Calculated properties

We ran DFT-HSE06 on monoclinic Cu4(PO4)3 (C2/c) and found that its theoretical band gap is 0.00 eV.
We ran DFT-HSE06 on triclinic Li3CrU2S6 (P-1) and found that its theoretical band gap is 0.71 eV.
When Cs3In2Cl6 (I4/mmm) is calculated with r2SCAN+rVV10, the theoretical band gap is 0.00 eV.
We ran DFT-r2SCAN on orthorhombic YRh2Bi2 (Pmmn) and found that its theoretical band gap is 0.00 eV.